Computed values

* amorphous SiO2 with 4.1 OH groups/nm², C atom (in C4H10AlO; bonded to 3 H and C; one of 2 alike) of reacted AlMe2(OiPr) (split into C4H10AlO (on O) and CH3 (on Si)), 0.69 nm⁻² coverage: HSE06 ΔSCF on r2SCAN+rVV10 geometries (remark: not checked against measurements; one small patch, and a learned potential made the glass; the surface is metastable, as it has a lower form; other products may be lower) C 1s core-level shift (CLS) referenced to the C atom with 3 H and one C as neighbors in an isolated AlMe2(OiPr) molecule 0.04 eV